Calculated properties

Crystal	Functional	Remark	Adsorption energy from the isolated gas-phase atom, surface-incorporated or rearranged configuration [eV]
lone Co adatom on the Bi-alloyed Mo(110) surface, with Bi in 25% of top-layer sites	r2SCAN+rVV10	this method missed its lab check on metal adatoms; a lower site may have been missed; functionals disagree on its spin; the added element's arrangement is assumed; one such structure, met by chance	-5.315
isolated Zr atom adsorbed at the B-type ledge of Pd(111) (triangular microfacet geometry)	DFT-PBEsol	the same calculation in r2SCAN+rVV10 missed its lab check on metal adatoms; the program warned about an electronic state; one such structure, met by chance	-9.726